Within DFT-HSE06, ZnIn2SnO6 in R3 (+1.2% axial strain in the [0001] direction) is found to have a calculated Eg^dir of 2.967 eV.